First-principles data

transition-state theory on ωB97M-V//r²SCAN+rVV10 with a CCSD(T) cluster correction gives the reaction Ge2H6(g) + H* → GeH3* + GeH4(g) (exchange with a surface group; the molecule's Ge atom gives one of its own H atoms to the leaving group, and takes the surface's) at a surface Si atom on H-terminated Si(001)-(2×1) under −1.5% in-plane strain (periodic surface cell, 2.29 nm²) (remark: not checked against measurements) a log rate (base 10, s⁻¹ per free site) with the gas at 1 Torr as the initial state, at 400 °C of -8.8, a log rate (base 10, s⁻¹ per free site) with the gas at 1 Torr as the initial state, at 600 °C of -6.1, a log rate (base 10, s⁻¹ per free site) with the gas at 1 Torr as the initial state, at 800 °C of -4.3, a log rate (base 10, s⁻¹ per free site) with the gas at 1 Torr as the initial state, at 1000 °C of -3.1, a lg(k/s⁻¹), adsorbed state → TS, at 400 °C of -0.7 and a lg(k/s⁻¹), adsorbed state → TS, at 600 °C of 2.5.

r²SCAN-D4//PBE0-D3(BJ) gives the gas-phase reaction Sc(MeCp)3 + H2O → Sc(MeCp)2(OH) + MeCpH (remark: not checked against measurements; the reactants first form a complex; the barrier from the reactants' complex may be much higher) a ΔH‡ (298 K), one step, relative to separated reactants of -42.3 kJ mol⁻¹.

harmonic transition-state theory on rev-vdW-DF2 predicts that the surface reaction TiF4(ads) + AlCl2(ads) → AlCl2F(ads) + TiF3(ads) on Al-terminated Al3Ti(110) (remark: this method missed its lab check on barriers) has a log10 of the forward rate constant in site⁻¹ s⁻¹ at 200 °C and unit coverages of 6.5, a log10 of the forward rate constant in site⁻¹ s⁻¹ at 300 °C and unit coverages of 7.6, a log10 of the forward rate constant in site⁻¹ s⁻¹ at 400 °C and unit coverages of 8.4 and a log10 of the reverse reaction rate per site in s⁻¹ at unit coverages and 300 °C of 11.1.

transition-state theory on rev-vdW-DF2//r²SCAN+rVV10 (no better than guessing on published processes) gives the initial uptake of tricarbonyl(2,3-dimethylbutadiene)ruthenium after the inhibitor acetic acid (100 Pa; a layer with a one-molecule gap in each cell wherever it stays, which leaves SiOCH with none) on bare Cu(111) versus methylated amorphous SiO2 (a model of SiOCH), with 2.8 Si-CH3 and 1.4 OH per nm² (precursor at 10 Pa) (remark: this method missed its lab check on sticking probabilities; first steps on ideal surfaces, not a film's selectivity; one patch of a glass that a learned potential made; the limits are for a further step that takes 1 s or no time; the slab may have a lower form; this approach missed its lab check on selectivity; uptake on Cu(111) is rough; uptake on SiOCH may be too low) a lower bound on log10(r_uptake on Cu(111) / r_uptake on SiOCH) at 250 °C of -10.8 and an upper estimate of log10 of the uptake rate on Cu(111) relative to SiOCH at 250 °C of -8.3.

HSE06-D3(BJ)//r²SCAN+rVV10 gives the reaction Cu(OCH3)* + Cl* + CH3OH(g) → Cu(OCH3)2* + HCl(g) at a top Cu atom (originally bonded to 4 Cl) on (001)-oriented CuCl2 surface (1.67 nm^2 surface supercell) (remark: not checked against measurements; a lower magnetic state may exist; a state may be metastable; its electronic state is in doubt) a ligand-uptake reaction energy of 0.67 eV.

scalar-relativistic LDA gives the Te + Ir system (two neutral atoms in free space) (head-on impact, CM-frame energies, lowest electronic state obtained) (remark: not checked against measurements) a turning-point distance for a collision energy of 300 eV of 1.010 Å, a turning-point distance for a collision energy of 1000 eV of 0.759 Å and a turning-point distance for a collision energy of 3000 eV of 0.559 Å.

rev-vdW-DF2 predicts that an ordered monolayer of the thiol C12H26S (R-SH → RS* + ½ H2, R = dodecyl) on Rh(111) (clean surface) (coverage 5.36 molecules nm⁻², 1 per surface cell) (remark: this kind of calculation missed its lab check; such changes were mostly too negative) has a Φ_coated − Φ_uncoated of -2.02 eV.

harmonic transition-state theory on RPBE//rev-vdW-DF2 predicts that the reaction AlH2Cl* → AlH2* + Cl* on Al/Rh-terminated RhAl(110) has a base-10 logarithm of the forward reaction rate constant in s⁻¹ at 200 °C of 2.9, a base-10 logarithm of the forward reaction rate constant in s⁻¹ at 300 °C of 4.5, a base-10 logarithm of the forward reaction rate constant in s⁻¹ at 400 °C of 5.6, a log10 of the reverse reaction rate per site in s⁻¹ at unit coverages and 300 °C of 12.3 and a log10 of the reactive sticking probability at 300 °C of 0.0.

rev-vdW-DF2 gives CH3C(CH2)N on the Si-terminated (10-12) surface of TaSi2 (remark: the surface itself rearranges) a closest C(ads)–Si(surf) contact of 2.06 Å, a closest C(ads)–Ta(surf) contact of 2.26 Å, a closest N(ads)–Si(surf) contact of 1.83 Å, a closest N(ads)–Ta(surf) contact of 2.17 Å, a max. C-H bond length (adsorbate) of 1.11 Å and a longest C–C bond in the adsorbed species of 1.51 Å.

optB88-vdW//rev-vdW-DF2 gives SiFI3 on the Si-terminated (111) surface of NiSi2 (remark: the same calculation in rev-vdW-DF2 missed its lab check on binding energies) a G_ads (harmonic), 10 Pa, 200 °C of 0.55 eV, a G_ads (harmonic), 10 Pa, 300 °C of 0.81 eV and a G_ads (harmonic), 10 Pa, 400 °C of 1.08 eV.

r²SCAN on HSE06 geometries gives a defect pair of a substitutional magnesium impurity at the indium site and a substitutional fluorine impurity at the oxygen site in bixbyite In2O3 (#206) (charge +1, spin 1/2, on the In site with 6 O at a mean 2.18 Å, about C1 symmetry, nucleus: O with 2 In at 2.19 to 2.29 Å and 1 Mg at 2.22 Å, with the most spin) (remark: in a test radical the isotropic part was over 25% off the all-electron value) a ¹⁷O isotropic hyperfine coupling constant of -82.2 MHz and a ¹⁷O dipolar hyperfine coupling T (A∥ = a_iso + 2T) of -103 MHz.

LAK + Boltzmann transport with a constant mean free path predicts that Heusler Au2ZrIn (Fm-3m) (r2SCAN structure) (remark: the same calculation in r2SCAN missed its lab check) has an ordinary RH (295 K, B → 0) of -4.46 ×10⁻¹⁰ m³/C.

scalar-relativistic LDA gives an isolated pair of neutral Ni and Sn atoms (lowest electronic state found, relative to the separate atoms) (remark: not checked against measurements) an interaction energy at a separation of 1.3 Å of 35.50 eV, an interaction energy at a separation of 1.4 Å of 21.03 eV, an interaction energy at a separation of 1.5 Å of 11.48 eV, an interaction energy at a separation of 1.6 Å of 5.332 eV, an interaction energy at a separation of 1.8 Å of -1.063 eV and an interaction energy at a separation of 2 Å of -3.447 eV.

ωB97M-V//ωB97X-D3(BJ) predicts that the gas-phase dissociation Cr(acac)⁺ → Cr⁺ + acac (acac: acetylacetonato) (remark: not checked against measurements) has a dissociation energy (T = 0 K) of 4.69 eV.

r²SCAN gives fluorine incorporated in place of oxygen in an amorphous In-Ga-O network (In-to-Ga ratio of 1 to 2) (O site originally coordinated by Ga (1.82 Å) and two In (2.10, 2.21 Å), EF at the CBM, referenced to ½F2 and ½O2) (remark: a learned potential made the glass; not checked against measurements; one site in one model) a ΔEf (charge +1) of -1.00 eV.

r²SCAN with HSE06 band edges gives the argon interstitial in CuAu-ordered Ga0.5Al0.5As (chemically ordered alloy, elemental reservoirs (Δμi = 0 for all species)) (remark: a lower state may be missing; not checked against measurements) a defect formation energy at mid-gap of 4.69 eV and a favoured charge state with the Fermi energy at the middle of the band gap of 0.00 e.

ωB97M-V//PBE0-D3(BJ) predicts that the gas-phase reaction HfF4(thf) → HfF4 + THF (thf: tetrahydrofuran) (remark: not checked against measurements) has an enthalpy of bond dissociation at 298 K of 99.9 kJ mol⁻¹, a ΔrG (298 K, 1 bar) of 58 kJ mol⁻¹, a ΔrG (500 K, 1 bar) of 27 kJ mol⁻¹ and a ΔrG (700 K, 1 bar) of -3 kJ mol⁻¹.

BEEF-vdW on rev-vdW-DF2 geometries gives an ordered monolayer of the thiol C12H10S (R-SH → RS* + H*, R = biphenyl-4-yl, H* on a surface anion) on clean alpha-Al2O3 (0001) (remark: this kind of calculation missed its lab check) an optimal packing density among 2.56, 3.41 and 5.11 (lowest energy per molecule) of 3.41 molecules/nm².

HSE gives a defect pair of a missing gallium atom and a substitutional fluorine impurity at the oxygen site in β-Ga2O3 (charge 0, spin 1, on the Ga site with 4 O at a mean 1.84 Å and the O site with 3 Ga at a mean 1.91 Å, about C1 symmetry) a sum of F atomic spin populations of 0.00 electrons, a sum of Ga atomic spin populations of -0.04 electrons and a sum of O atomic spin populations of 2.04 electrons.

r²SCAN+rVV10 predicts that an adsorbed molybdenum cluster of 3 atoms on graphene (lowest-energy non-flat-lying structure) (remark: the program warned about an electronic state) has a minimum Mo-Mo interatomic distance in the cluster of 2.15 Å, a d_min(C_surf) of 2.29 Å, a qB(cluster) of 0.93 e, a cluster net spin magnetic moment from Hirshfeld analysis of 0.6 μ_B and an adhesion energy of the cluster to the support, without cluster relaxation energy (positive = attractive) of 2.00 eV.

r²SCAN+rVV10 gives •Si≡(Ge,O,Si) dangling bond near the interface of the HfO2/SiO2/Si0.75Ge0.25(001) stack with the Si0.75Ge0.25 strained to Si (0.6 Å into the Si0.75Ge0.25 from interface 1, the upper (001) face of Si0.75Ge0.25 against SiO2, total charge 0, reaction: Si• + NH3 → Si-NH2 + H) (remark: one path at one site in one model; the bonds that change differ from those named; the released atom ends up bonded, not free; the products have a lower arrangement; not checked against measurements) a reverse barrier of 0.23 eV.

scalar-relativistic ωB97M-V gives an isolated pair of neutral V and Hg atoms (lowest electronic state found, classical scattering by the repulsive part of the potential, by centre-of-mass energy) (remark: not checked against measurements) a momentum transfer cross-section σmt at a collision energy of 100 eV of 4.63 Å², a momentum transfer cross-section σmt at a collision energy of 300 eV of 2.87 Å², a momentum transfer cross-section σmt at a collision energy of 1000 eV of 1.60 Å² and a momentum transfer cross-section σmt at a collision energy of 3000 eV of 0.866 Å².

PBEsol on HSE06 geometries predicts that Fe on Ga's site next to interstitial H in wurtzite GaN (P63mc) (charge 0, spin 2, about Cs symmetry, nucleus: Fe with 1 H at 1.87 Å and 3 N at 1.93 to 1.94 Å, part of the defect and with the most spin) (remark: transition-metal guests' couplings missed their lab check; the orbital term is left out, and may be large) has an A_iso(⁵⁷Fe) of -13.8 MHz and an anisotropic ⁵⁷Fe hyperfine coupling constant b (A∥ = a + 2b) of -3.99 MHz.

ωB97M-V//r²SCAN+rVV10 gives the reaction Al(NH2)* + F* + NH3(g) → Al(NH2)2* + HF(g) at a top Al atom (originally bonded to 5 F) on five-coordinate site of α-AlF3(01-12) (1.92 nm^2 surface supercell) (remark: not checked against measurements) a ligand-uptake reaction energy of 0.92 eV.

RPBE//rev-vdW-DF2 gives the reaction SiI* → I* + Si* on Si-terminated IrSi(011) (axes b < a < c) (remark: an adsorbate has partly split) an activation barrier relative to the adsorbed reactant of 0.05 eV.

r²SCAN gives W on In's site next to Zn on Ga's site in InGaZnO4 (P2/m) (with its cations ordered, in its lowest form at each charge) (remark: not checked against measurements) a relaxation volume in charge state 0 of 0.3 Å^3.

transition-state theory on rev-vdW-DF2//r²SCAN+rVV10 predicts that tetrakis(dimethylamido)hafnium adsorbed on a full inhibitor layer of HCOOH (bound by HCOOH + NH2* → CHO2* + NH3; 4.3 per nm²) on a-Si3N4 with 4.3 NH2/nm² and 4.3 NH/nm² (lateral cell area 1.16 nm², under 10 Pa of gas) (remark: not checked against measurements; one patch of a glass that a learned potential made; the slab has a lower form; with estimated vibrations) has a log₁₀ of the equilibrium fractional surface coverage of the undissociated molecule at 250 °C, reactions excluded of -9.4.

r²SCAN predicts that a substitutional nitrogen impurity at the oxygen site in HfO2 (#137) has a Q_Bader(N), q = +5 of 0.46 e, a Q_Bader(N), q = +4 of 0.07 e, a Q_Bader(N), q = +3 of -0.24 e, a Q_Bader(N), q = +2 of -0.49 e, a Q_Bader(N), q = +1 of -0.99 e and a Q_Bader(N), q = -1 of -1.76 e.

r²SCAN+rVV10 predicts that monolayer GeSe in the SnS structure (ε_biaxial = -1%, nonpolar geometry using the polar state's lattice vectors) (remark: not checked against measurements; the gap closes away from the polar form, so it's sensitive to the k-mesh) has an E − E_polar of 503.46 meV per 4-atom cell.

RPBE//rev-vdW-DF2 predicts that the reaction Ta(NH2)I* + H* → Ta(NH2)* + HI* on N-terminated ε-TaN(10-11) (remark: this method puts whole depositions too far uphill) has a ΔE_rxn (species adsorbed separately) of 2.73 eV.

rev-vdW-DF2//PBE0-D3(BJ) predicts that the gas-phase reaction Al(C2H5)2(dmap) → Al(CH3N(CH2)CH2CH(CH3)O)(C2H5) + C2H6 (dmap: 1-dimethylamino-2-propoxide) (remark: the same calculation in ωB97M-V missed its lab check on main-group barriers) has a ΔH‡(298 K), single step of 201.3 kJ mol⁻¹.

r²SCAN gives N on Se's site next to Ta on W's site in 2H-WSe2 (P63/mmc) (2H polytype, at the measured lattice, charge -1, Cs symmetry, local vibrational mode: the 2nd highest of 4) an isotopic shift in harmonic frequency on replacing the defect's ¹⁴N with ¹⁵N of -18.7 cm^-1.